Simulation summary

At the optB86b-vdW level, the ZrSe₂/Ga₂Se₃ heterobilayer with polar α-In₂Se₃-type Ga₂Se₃ (1×1 on 1×1 cells, the polar layer strained to fit, as the polar layer's dipole switches from away from ZrSe2 to toward it) (remark: not checked against measurements; rough, as the gap is nearly or fully closed) shows a change in the electrostatic potential step ΔV (vacuum above minus vacuum below) of 1.866 V.

According to rev-vdW-DF2, the SnSe₂/Al₂Se₃ heterobilayer with polar α-In₂Se₃-type Al₂Se₃ (1×1 on 1×1 cells, the polar layer strained to fit, as the polar layer's dipole switches from away from SnSe2 to toward it) (remark: not checked against measurements; rough, as the gap is nearly or fully closed) has a change in the electrostatic potential step ΔV (vacuum above minus vacuum below) of 3.093 V, a CBO change (SnSe₂ minus polar layer) of -1.605 eV and a change in the site-averaged electrostatic potential difference (SnSe₂ minus polar layer) of 1.422 V.

At the optB86b-vdW level, the PtS₂/Al₂Te₃ heterobilayer with polar α-In₂Se₃-type Al₂Te₃ (2×2 on √3×√3 cells, rotated by 30°, the polar layer strained to fit, as the polar layer's dipole switches from away from PtS2 to toward it) (remark: not checked against measurements; rough, as the gap is nearly or fully closed) shows a change in the electrostatic potential step ΔV (vacuum above minus vacuum below) of 2.398 V, a CBO change (PtS₂ minus polar layer) of -1.248 eV and a change in the site-averaged electrostatic potential difference (PtS₂ minus polar layer) of 1.142 V.